Computed values

compound, symmetry, case, theory, remark, ⁹¹Zr dipolar hyperfine term T (A∥ = a_iso + 2T) [MHz]
monoclinic ZrO2, P21/c, "Cl on O's site next to a vacancy of O, charge +2, spin 1/2, on the O site with 3 Zr at a mean 2.09 Å and the O site with 3 Zr at a mean 2.09 Å, about C1 symmetry, nucleus: Zr with 6 O at 2.05 to 2.27 Å, with the most spin", DD-PBE0 on HSE06 geometries, "hardly checked against measurements for such a metal; the orbital term is left out, and may be large; the isotropic part lacks core polarization", -12.7
HfZrO4, Pc, "Mg on Hf's site next to Sr on Hf's site, polar orthorhombic phase, Hf and Zr in alternate (001) planes, charge -1, spin 1/2, about C1 symmetry, nucleus: Zr with 7 O at 2.04 to 2.50 Å, 3.46 Å from the atom with the most spin", PBEsol on HSE06 geometries, this charge is never the stable one; the isotropic part lacks core polarization, -0.61